{"compound": "TiSi", "space_group": "Cmmm", "system": "(100)-oriented surface, d_slab = 10.9 Å", "method": "GGA-PBE", "work function [eV]": 3.83}
{"compound": "ordered TiSi0.5Ge0.5", "space_group": "C2/m", "system": "(100)-oriented surface, d_slab = 8.7 Å", "method": "GGA-PBEsol", "work function [eV]": 3.79}
{"compound": "Fe5Co", "space_group": "Cmmm", "system": "(010)-oriented surface, d_slab = 6.0 Å", "method": "r²SCAN", "work function [eV]": 4.89}
{"compound": "Mo", "system": "(001)-oriented surface, d_slab = 6.3 Å", "method": "RPBE", "work function [eV]": 3.71, "measured": "work function = 4.53 eV (bcc, single crystal, (001) face)"}
{"compound": "Hf2Zr2C3N", "space_group": "R-3m", "system": "(11-20)-oriented surface, d_slab = 6.5 Å", "method": "DFT-LDA", "work function [eV]": 3.01}
{"compound": "InBi", "space_group": "P4/nmm", "system": "(100)-oriented surface, d_slab = 4.9 Å", "method": "GGA-PBE", "work function [eV]": 4.04}
{"compound": "RuNbO4", "space_group": "Cmmm", "system": "(100)-oriented surface, d_slab = 13.0 Å", "method": "GGA-PBEsol", "work function [eV]": 4.89}
{"compound": "MgW", "system": "(100) slab, thickness ~12 Å, Li replacing the outermost Mg atoms", "method": "GGA-PBE", "work function [eV]": 3.25}